First-principles data

## EuCu2Al [R-3m]
SevenNet-l3i5 (machine-learned potential) results
lowest ω_opt(Γ) (< 0 if imaginary): 81.52 cm⁻¹

## CaCoNiGe2 [I-4m2]
GGA-PBEsol results
lowest ω_opt(Γ) (< 0 if imaginary): 121.4 cm⁻¹

## ordered Mg0.125Cd0.875Se0.125Te0.875 [Pmm2]
SevenNet-0 (machine-learned potential) results
lowest ω_opt(Γ) (< 0 if imaginary): 29.08 cm⁻¹

## Ti4InSnC2 [P-6m2]
HSE results
lowest ω_opt(Γ) (< 0 if imaginary): 70.48 cm⁻¹

## Cr2Ir3 [I4/mmm]
SevenNet-l3i5 (machine-learned potential) results
lowest ω_opt(Γ) (< 0 if imaginary): 84.80 cm⁻¹

## Al3S4 [Fd-3m]
LDA results
lowest ω_opt(Γ) (< 0 if imaginary): 125.7 cm⁻¹

## C24H10F24N10Rh2 [P-1]
SevenNet-l3i5+D3(BJ) (machine-learned potential) results
lowest ω_opt(Γ) (< 0 if imaginary): 19.65 cm⁻¹

## W3CoNi4 [P4/mmm]
PET-OMat-S (machine-learned potential) results
lowest ω_opt(Γ) (< 0 if imaginary): 64.20 cm⁻¹

## Cd2MgSbBi [Cmc21]
GGA-PBEsol results
lowest ω_opt(Γ) (< 0 if imaginary): 19.20 cm⁻¹

## matlockite-type BaFCl, keeping the BaFBr lattice
GGA-PBEsol results
lowest ω_opt(Γ) (< 0 if imaginary): 73.94 cm⁻¹
mean high-frequency relative permittivity: 2.930
directionally averaged long-wavelength refractive index: 1.712
extraordinary minus ordinary refractive index: -0.015
lab value: unstrained BaFCl (tetragonal, P4/nmm): refractive index = 1.64 (single value)

## LaNiAl [P-6m2]
optB88-vdW results
lowest ω_opt(Γ) (< 0 if imaginary): 102.0 cm⁻¹

## Pt5Sn2 [P4/mmm]
GGA-PBEsol results
lowest ω_opt(Γ) (< 0 if imaginary): 69.52 cm⁻¹

## RhNiCuAl [Pmmm]
optPBE-vdW results
lowest ω_opt(Γ) (< 0 if imaginary): 75.54 cm⁻¹

## GaIn4AsSb4 [R3m]
PET-OMAD-S (machine-learned potential) results
lowest ω_opt(Γ) (< 0 if imaginary): 26.80 cm⁻¹

## NaCuBrI [P3m1]
r²SCAN results
lowest ω_opt(Γ) (< 0 if imaginary): 30.88 cm⁻¹

## La2PtAuGa4Al8 [I4/mmm]
PET-OMat-S (machine-learned potential) results
lowest ω_opt(Γ) (< 0 if imaginary): 46.68 cm⁻¹

## MnSi2 [Fm-3m]
PET-OMat-S (machine-learned potential) results
lowest ω_opt(Γ) (< 0 if imaginary): 310.8 cm⁻¹

## C10H10Cl2CdN6O2 [P-1]
r2SCAN+D3(BJ) results
lowest ω_opt(Γ) (< 0 if imaginary): 25.77 cm⁻¹

## Mn2Fe3Co2 [Cm]
GGA-PBEsol results
lowest ω_opt(Γ) (< 0 if imaginary): 111.5 cm⁻¹

## Bi2SbSe4 [Imma]
GFN1-xTB (tight binding) results
remark: doubtful: it relaxed to a cell whose proportions differ from the given one's by over 8%
lowest ω_opt(Γ) (< 0 if imaginary): -86.73 cm⁻¹

## Y4SeS2 [R-3m]
GGA-PBEsol results
lowest ω_opt(Γ) (< 0 if imaginary): 65.82 cm⁻¹

## In2AlAs3 [Imm2]
AM05 results
lowest ω_opt(Γ) (< 0 if imaginary): 55.56 cm⁻¹

## Al5N2PAs2 [R3m]
MACE-MPA-0 (machine-learned potential) results
lowest ω_opt(Γ) (< 0 if imaginary): 54.13 cm⁻¹

## cubic inverse perovskite Sr3SiO
GGA-PBEsol results
lowest ω_opt(Γ) (< 0 if imaginary): 69.92 cm⁻¹